Computed values

r²SCAN predicts that Co7Ti2 (#69) has a nearest-neighbour Co–Co distance of 2.22 Å and a Ti–Co nearest-neighbor distance of 2.56 Å.
r²SCAN gives LaNi3CuZn (P2/m) a nearest-neighbour Ni–Ni distance of 2.45 Å, a Ni–Zn nearest-neighbor distance of 2.49 Å, a Ni–Cu nearest-neighbor distance of 2.51 Å and a La–Ni nearest-neighbor distance of 2.86 Å.
r²SCAN gives Au5Hf3 (#123) a Hf–Au nearest-neighbor distance of 2.88 Å.
r²SCAN predicts that F8GeK2Na (#2) has a Ge–F nearest-neighbor distance of 1.80 Å, a nearest-neighbour F–F distance of 1.94 Å, a Na–F nearest-neighbor distance of 2.24 Å and a K–F nearest-neighbor distance of 2.62 Å.
r2SCAN+rVV10 gives NpRb2Se6U (#225) a U–Se nearest-neighbor distance of 2.66 Å, a Np–Se nearest-neighbor distance of 2.76 Å and a Rb–Se nearest-neighbor distance of 3.84 Å.
r²SCAN predicts that P2Pb2S6 (#14) has a P–S nearest-neighbor distance of 2.02 Å and a Pb–S nearest-neighbor distance of 3.01 Å.
r2SCAN+U gives Ba4CrO12Ta3 (#229) a Ta–O nearest-neighbor distance of 2.01 Å, a Cr–O nearest-neighbor distance of 2.05 Å and a Ba–O nearest-neighbor distance of 2.87 Å.
r2SCAN+rVV10 gives Sm2TmIn3Se6 (C2/m) a Tm–Se nearest-neighbor distance of 2.83 Å, a Sm–Se nearest-neighbor distance of 2.91 Å and an In–Se nearest-neighbor distance of 3.23 Å.
r2SCAN+rVV10 gives Na4Ag3Br8 (C2/m) an Ag–Br nearest-neighbor distance of 2.71 Å and a Na–Br nearest-neighbor distance of 2.81 Å.
r²SCAN gives AgAs3Ba2Pt4 (#115) a Pt–As nearest-neighbor distance of 2.50 Å, a Pt–Ag nearest-neighbor distance of 2.66 Å and a Ba–Ag nearest-neighbor distance of 3.40 Å.
r²SCAN gives C2GaMn2Ti (#194) a Mn–C nearest-neighbor distance of 1.96 Å, a Ti–C nearest-neighbor distance of 2.16 Å and a Mn–Ga nearest-neighbor distance of 2.67 Å.
r2SCAN+U predicts that V25O32 (P1) has a V–O nearest-neighbor distance of 1.89 Å.
r²SCAN predicts that Ir3NbY2 (#194) has a Nb–Ir nearest-neighbor distance of 2.66 Å and an Y–Ir nearest-neighbor distance of 3.02 Å.
r²SCAN gives Co4Ni15Zn (#123) a Co–Ni nearest-neighbor distance of 2.44 Å and a Ni–Zn nearest-neighbor distance of 2.47 Å.
r²SCAN predicts that Ag3Gd3GeSi2 (#189) has an Ag–Si nearest-neighbor distance of 2.69 Å, an Ag–Ge nearest-neighbor distance of 2.80 Å and a Gd–Ge nearest-neighbor distance of 2.96 Å.
r2SCAN+rVV10 gives TaOCl2 (C2/m) a Ta–O nearest-neighbor distance of 1.92 Å and a Ta–Cl nearest-neighbor distance of 2.43 Å.